{"compound": "V6CoPd intermetallic", "space_group": "P4/mmm, No. 123", "method": "r2SCAN", "net magnetization [μB per atom]": 0.13}
{"compound": "bismuth tin sulfide (Bi2SnS4)", "space_group": "R-3m, No. 166", "system": "Pb-for-Sn substitution (PbSn)", "method": "the study of a defect in HSE06 (with r²SCAN+rVV10's lattice and size correction)", "distance of the deepest charge transition level from the closer band edge, calculated with HSE06 [eV]": 0.39}
{"compound": "zinc iron hafnium oxide (Zn15FeHf16O48)", "space_group": "P1, No. 1", "method": "r2SCAN", "remark": "the magnetic order is undecided", "maximum local moment m_max [μB]": 3.32, "saturation magnetic polarisation Js [T]": 0.05, "energetic preference for ferromagnetism over the lowest-lying alternative ordering [meV per magnetic atom]": 0.0}
{"compound": "zinc molybdenum oxide (ZnMoO4)", "space_group": "P-1, No. 2", "method": "an optimally tuned hybrid (PBE-based)", "SR exact-exchange weight from optimal tuning [%]": 24.1, "⟨r²⟩ − ⟨r⟩² of the Wannier function used for tuning [Å²]": 1.04}
{"compound": "lanthanum nickel copper germanide (La2Ni4CuGe3)", "space_group": "P4mm, No. 99", "method": "r2SCAN", "ρ_calc [g cm⁻³]": 7.73, "ΔE vs. competing phases [meV atom⁻¹]": 51, "cohesive energy per atom [eV per atom]": 4.74, "density of states at the Fermi level [per eV per atom]": 0.75}
{"compound": "CePdSn intermetallic", "space_group": "P-62m, No. 189", "method": "r2SCAN", "bulk modulus K [GPa]": 89}
{"compound": "copper molybdenum oxide (Cu6MoO8)", "space_group": "Pm-3, No. 200", "system": "(111) face", "method": "r2SCAN", "NH3 adsorption energy (ΔE_ads) at a cationic metal or metalloid center [eV]": -0.91}
{"compound": "Sc2ZrBC3", "space_group": "P4/mmm", "system": "no spin", "method": "r2SCAN", "average volume per atom [Å3/atom]": 12.2}